ZnTe (space group F-43m), inclusion of four hexagonally stacked layers on (111), both faces together | LDA on r2SCAN geometries (remark: not checked against measurements) | fault energy per unit area 49.9 mJ/m²
P42/mnm phase of SnO$_{2}$ in which tantalum substitutes for 2.08% of the tin atoms (5.7×10²⁰ dopants per cm³), neutral dopants arranged periodically, fixed undoped r2SCAN cell, without spin-orbit interaction | DFT (r2SCAN) (remark: the same calculation in HSE06 missed its lab check) | calculated Δ(E$_{C}$ − E$_{V}$) on doping for the host-like band edges 0.053 eV
non-crystalline In–Ga–Zn oxide with [In]:[Ga]:[Zn] = 3:1:1, O atom (bonded to 3 In and 1 Ga at 1.88 to 2.42 Å), quenched sample no. 1, free of defects | HSE06 on r2SCAN geometries (remark: such values missed their lab check; a learned potential made the glass) | ¹⁷O QCC (C_Q) 3.22 MHz
the gas-phase dissociative ionization e⁻ + CoI(CO)2 → Co(CO)2⁺ + I + 2 e⁻ | PBE0-D3(BJ)//ωB97X-D3(BJ) (remark: not checked against measurements) | E$_{th}$ (thermochemical, 0 K) 9.67 eV
orthorhombic Co$_{2}$P | RPBE//rev-vdW-DF2 (remark: a lower electronic state may exist; only collinear orders in a small cell were searched) | net moment m per formula unit 0.40 μB | highest magnetic moment on any atom 0.25 μB
additional H atom in a-Ni$_{50}$Zr$_{50}$, 1 cell, minimum-energy site, neighbor distances d(Zr) = 2.05, 2.08, 2.10, 2.19 Å, excl. ZPE | DFT (r2SCAN) (remark: this method missed its lab check on diffusion barriers; a learned potential made the glass) | solution energy per atom at the most stable site relative to H$_{2}$ gas -0.92 eV
gas-phase dissociative electron attachment e⁻ + GaMe(NH2) → GaMe + NH2⁻ | r2SCAN-D4//ωB97X-D3(BJ) (remark: not checked against measurements) | E$_{th}$ (thermochemical, 0 K) 1.65 eV
pair of neutral Y and Cs atoms in vacuum, lowest electronic state found, relative to the separated-atom limit | scalar-relativistic MP2 (remark: not checked against measurements) | interatomic potential at 0.35 Å 8319.9 eV | interatomic potential at 0.4 Å 5705.8 eV | interatomic potential at 0.45 Å 4092.6 eV | interatomic potential at 0.5 Å 3047.2 eV | interatomic potential at 0.6 Å 1768.8 eV | interatomic potential at 0.7 Å 1042.0 eV
aqueous cleavage of the Si-N bond of Si(NH2)2(OH)-NHSiH3 (a cluster model of silicon nitride) by acetic acid, 3 additional explicit H₂O, etchant at 1 mol L⁻¹, associative reaction path | ωB97M-V/SMD//B3LYP-D4 (remark: this method missed its lab check) | G(reactant complex) − G(separated reactants) at 25 °C 6.4 kJ/mol | ΔG‡(TS1) vs. separated reactants (Si–O formation, 25 °C) 38.9 kJ/mol | relative Gibbs energy of intermediate 1 (adduct, 25 °C, separated reactants = 0) 11.4 kJ/mol | relative Gibbs energy of TS2 (hydrogen transfer, 25 °C, separated reactants as zero) 21.4 kJ/mol | Gibbs free energy of the second intermediate (adduct) relative to the separated reactants at 25 °C -7.0 kJ/mol | G(INT3, adduct) − G(separated reactants) at 25 °C -39.4 kJ/mol
protonolysis reaction TiBr$_{4}$(g) + N$_{2}$H$_{4}$(g) → Ti(NH$_{2}$NH)Br$_{3}$(g) + HBr(g) | CCSD(T)//ωB97X-D3(BJ) (remark: the same calculation in ωB97M-V missed its lab check on transition metals' reaction enthalpies) | heat of reaction ΔH at 298 K -0.4 kJ/mol
pair of neutral Cl and As atoms in vacuum, lowest-energy state found, zero impact parameter, as a function of c.m. collision energy | scalar-relativistic LDA (remark: not checked against measurements) | r$_{min}$ at 1 eV 1.621 Å | r$_{min}$ at 3 eV 1.562 Å | r$_{min}$ at 10 eV 1.432 Å | r$_{min}$ at 30 eV 1.246 Å | r$_{min}$ at 100 eV 0.984 Å | r$_{min}$ at 300 eV 0.731 Å
Mo$_{5}$Ge$_{3}$ (space group I4/mcm, #140), r2SCAN-relaxed structure | HSE06 + Boltzmann transport with a constant mean free path (remark: not checked against measurements) | transverse Lorentz-force magnetoresistance Δρ/ρ (mean over three axes, B × MFP = 100 T nm) 2.4 % | transverse Lorentz-force magnetoresistance Δρ/ρ (mean over three axes, B × MFP = 1000 T nm) 58 % | orbital Δρ/ρ (B ∥ I, three-axis average, Bℓ = 100 T nm) 1.1 % | orbital Δρ/ρ (B ∥ I, three-axis average, Bℓ = 1000 T nm) 17 %
clean (0001) facet of Ru, inhibitor layer of pivalic acid (bound by tBuCOOH → C5H9O2* + ½ H2), 1.57 nm² surface unit cell | optB88-vdW//r2SCAN+rVV10 (remark: r2SCAN+rVV10 missed its lab check on layers' densities and losses) | mean reaction energy of the molecules added between 0 and 0.6 per nm² -1.61 eV | mean reaction energy of the molecules added between 0.6 and 1.3 per nm² -1.67 eV | mean reaction energy of the molecules added between 1.3 and 1.9 per nm² -1.68 eV | mean reaction energy of the molecules added between 1.9 and 2.5 per nm² -1.70 eV | mean reaction energy of the molecules added between 2.5 and 3.2 per nm² -1.57 eV | mean reaction energy of the molecules added between 3.2 and 3.8 per nm² -0.77 eV
O vacancy with added 2 H near the interface of orthorhombic Hf0.5Zr0.5O2(100) on amorphous SiO2, offset 0.7 Å from interface no. 1 toward the interior of the orthorhombic Hf$_{0.5}$Zr$_{0.5}$O$_{2}$ | DFT (r2SCAN) (remark: one site in one model; not checked against measurements) | binding energy against dissociation into 2 free H atoms (positive = bound), with charge +2 conserved 5.32 eV | binding energy against dissociation into 2 free H atoms (positive = bound), with charge +1 conserved 4.68 eV | binding energy against dissociation into 2 free H atoms (positive = bound), with charge 0 conserved 6.04 eV | binding energy (positive if bound) relative to 2 free H atoms (Fermi level at mid-gap of orthorhombic Hf0.5Zr0.5O2) 5.32 eV | binding energy (positive if bound) relative to 2 free H atoms (Fermi level at the CBM of orthorhombic Hf0.5Zr0.5O2) 6.04 eV
(111) facet of MgO, hydroxylated to 13.1 bridging OH per nm², surface O atom (bonded to H and 3 Mg, and to Hf of the adsorbate; 0.2 Å above the adsorbate-free surface's top heavy atom; one of 2 alike) beside the adsorbed product of the step O-H* + HfCl4 → O-HfCl3* + HCl, at a coverage of 1.09/nm² | r2SCAN+rVV10 (remark: the product may have lower forms) | d(O–H) 0.97 Å | d$_{min}$(O–Mg) 2.12 Å | maximum O–Mg bond length 2.26 Å | O–Hf bond length to the adsorbate 2.25 Å
ZnO (P63mc) with F on 2.08% of the O sites (8.8×10²⁰ cm⁻³), periodic array of neutral dopants, at the undoped r2SCAN lattice, no spin-orbit coupling | HSE06 on r2SCAN geometries (remark: not checked against measurements) | electron Fermi energy referenced to the conduction band edge 1.026 eV
CaSi$_{2}$ (space group R-3m, #166), C$_\text{i}$ center | RPBE + defect scattering theory (remark: not checked against measurements; a host atom left its site as it relaxed) | isotropic average of the dilute-limit defect resistivity per at.% 108 μΩ cm per at.%
hydroxylated m-ZrO$_{2}$(-111) slab carrying 4.5 bridging OH per nm², H2 adsorbed on a full inhibitor layer of butylphosphonic acid (bound by BuPO3H2 + OH* → PC4H10O3* + H2O; 4.5 per nm²), 1.33 nm² surface unit cell | r2SCAN+rVV10 (remark: the reference surface relaxed to a lower form) | dipole moment change per cell upon adsorption (positive end outward = positive) 0.01 e Å | shift in the adsorption energy due to zero-point vibrations 0.03 eV | ΔS$_{ads}$ (harmonic, 250 °C, 1 bar) -50 J/(mol K)
perovskite phase of BaTiO$_{3}$, (110) film at -2% biaxial strain, space group Amm2, pseudocubic axes a ≤ b, single domain at 0 K and fixed strain | DFT (LDA) (remark: the same calculation in r2SCAN+rVV10 missed its lab check; the cell is polar, so this may be a frozen ferroelectric's response) | lowest eigenvalue of ε(0) 64.7 | middle eigenvalue of the static dielectric tensor 79.7 | largest principal component of the total (electronic + ionic) static dielectric tensor 133
reaction CoF(NH$_{2}$)(g) → Co(NH$_{2}$)(g) + F(g) | PBE0-D3(BJ)//ωB97X-D3(BJ) (remark: not checked against measurements) | bond strength (BDE, 0 K) 5.36 eV
short-circuited IrAl(001)/Al$_{0.67}$Sc$_{0.33}$N(0001)/IrAl(001) capacitor with a wurtzite film and Al-terminated electrodes, 8 cation planes thick, ordered alloy with zigzag chains of the rarer cation, CsCl-type IrAl strained to fit the film, abrupt single-domain model, at the interface that the polarization points toward | r2SCAN+rVV10 (remark: not checked against measurements; the electrode is strained by up to 5.7%) | interfacial separation (outermost film cations to first electrode plane) 2.75 Å | buckling of the interfacial electrode plane 0.13 Å | Bader charge per unit area of the electrode half nearer the interface -3.60 e/nm² | average Bader charge of the film's outermost N atoms -2.23 e | Δz$_{max}$ of the film's N beyond its outermost cations -0.49 Å
nitrogen substituting for oxygen in amorphous indium zinc oxide with In:Zn = 2:1, per-site values, averaged | hybrid DFT (HSE06) (remark: a learned potential made the glass; not checked against measurements, and a related check on crystals missed; the sites that gave a value needn't be typical) | ΔE for filling V_O with ½N$_{2}$ (q = 0 → -1, E$_{F}$ = E$_{CBM}$, negative if favorable) 1.32 eV
substrate-free Hf$_{0.5}$Zr$_{0.5}$O$_{2}$ film with a thickness of 8 cation layers, cut parallel to the (010) plane of the polar Pca21 crystal, polar axis c, Hf and Zr in alternate planes, in-plane lattice relaxed, with areas as cut, bare | r2SCAN+rVV10 (remark: not checked against measurements) | average cation Bader charge in cation layer 1 from the surface (averaged over both surfaces) 2.58 e | average cation Bader charge in cation layer 2 from the surface (averaged over both surfaces) 2.66 e | average cation Bader charge in cation layer 3 from the surface (averaged over both surfaces) 2.67 e | average cation Bader charge in cation layer 4 from the surface (averaged over both surfaces) 2.67 e
amorphous oxide of In and Zn in the atomic ratio 1:3, O atom (of a hydroxyl; neighbours In at 2.25 Å (which has 5 O), In at 2.27 Å (6 O), In at 2.34 Å (6 O); H at 0.994 Å; 0.99 Å from the defect) at interstitial H (charge -1; as a hydroxyl; nearest metals Zn at 2.6 Å, In at 2.7 Å, In at 2.8 Å, Zn at 2.9 Å and Zn at 2.9 Å) | LAK ΔSCF on r2SCAN geometries (remark: a learned potential made the glass; it may ionize in a larger cell; metals trap two of the electrons, and in HSE06 such forms are almost never as stable as charge +1; without the cell's charged background, about 0.2 eV higher per unit of positive charge) | O 1s core-level shift (CLS) from the mean O binding energy in the pristine film 1.39 eV
non-crystalline In–Ga–Zn oxide with [In]:[Ga]:[Zn] = 1:3:6, O atom (bonded to 1 Ga and 3 Zn; 3.47 Å from the defect) at an O vacancy holding one H (charge +1; as H on metal; the missing O was bonded to 1 In, 1 Ga and 2 Zn; nearest metals Ga at 1.9 Å, Zn at 2.0 Å, Zn at 2.4 Å, In at 2.8 Å and Zn at 3.6 Å) | DFT (r2SCAN) (remark: not checked against measurements; a learned potential made the glass; without the cell's charged background, about 0.2 eV higher per unit of positive charge; with the core hole its sign may differ) | initial-state ΔBE(O 1s) vs. the O mean in the defect-free film 0.69 eV | initial-state O 1s core-level shift (CLS) from the same atom's binding energy in the pristine structure 0.14 eV
non-crystalline In–Ga–Zn oxide with [In]:[Ga]:[Zn] = 5:1:6, O atom (neighbours Zn at 1.94 Å (which has 5 O), In at 2.04 Å (6 O), In at 2.18 Å (4 O); 3.98 Å from the defect) at an O vacancy (charge 0; the missing O was bonded to 2 In, 1 Ga and 1 Zn; nearest metals Ga at 1.6 Å, In at 1.8 Å, Zn at 2.3 Å, In at 2.7 Å and In at 3.5 Å) | LAK with a full core hole on r2SCAN geometries (remark: such values missed their lab check; a learned potential made the glass) | E$_{onset}$(with defect) − E$_{onset}$(without defect) for the same atom's O K-edge absorption -0.10 eV | O K-edge XANES centroid shift (same atom, with defect minus without) 0.06 eV
Td-WTe$_{2}$, relaxed using the r2SCAN functional, a the shortest axis and c the longest | hybrid DFT (HSE06) (remark: without dispersion, so weakly bound layers or chains may lie too far apart; its Fermi surface is small, so slight doping could change this greatly; this method found a gap on its coarse mesh, which may be false) | ballistic conductance per unit area across the (111) plane 0.0274 ×10¹⁵ S/m²
diamond cubic Si (space group Fd-3m, #227), Zn$_\text{i}$ center, electrically neutral | DFT (r2SCAN) | Zn–Si distance to the 4 nearest Si neighbors 2.45 Å | harmonic zinc–silicon stretch constant for the 4 closest silicon atoms 4.2 eV/Å² | zinc–silicon separation for the 5th to 10th closest neighbouring silicon atoms 2.75 Å | k$_{stretch}$(Zn–Si) for the 5th–10th nearest Si 1.5 eV/Å²
sulfur atom replacing oxygen in a free-standing SnO monolayer | rev-vdW-DF2 (remark: such values missed their lab check) | (0/+1) level relative to the valence band maximum -0.30 eV | (0/+1) level's depth below the conduction band minimum 3.35 eV | ε(+1/0) vs. vacuum -5.88 eV | (-1/0) level relative to the valence band maximum 2.77 eV | (-1/0) level's depth below the conduction band minimum 0.27 eV | ε(0/-1) vs. vacuum -2.81 eV
gas-phase reaction SiMe2Cl2 + HF → SiMeFCl2 + CH4 | transition-state theory on ωB97M-V//PBE0-D3(BJ) (remark: not checked against measurements; the barrier from the reactants' complex may be much higher) | log10 of the pseudo-first-order rate constant in s⁻¹ at 100 Pa of co-reactant and 200 °C -14.2 | log10 of the pseudo-first-order rate constant in s⁻¹ at 100 Pa of co-reactant and 300 °C -11.3 | log10 of the pseudo-first-order rate constant in s⁻¹ at 100 Pa of co-reactant and 400 °C -9.2
the reaction MoO2(NH)Br* + H* → MoO2(NH)* + HBr* on Mo/N-terminated β-Mo2N(001) | rev-vdW-DF2 (remark: this method missed its lab check; the program warned about an electronic state; only an estimate, as no saddle converged) | E$_{act}$ vs. separately adsorbed reactants 2.87 eV
peroxide-type STH defect (q = +2) in a-InGaZnO (In/Ga/Zn = 4/1/1), no more than a few Å from an O site at the VB top that originally had Zn–O bonds of 1.92 and 1.92 Å and one In–O bond of 2.04 Å, Fermi level at E$_{c}$, defect-free film taken as zero | HISS (remark: a learned potential made the glass; not checked against measurements, and a related check on crystals missed; one site in one model) | formation energy of the defect in the +2 charge state 3.32 eV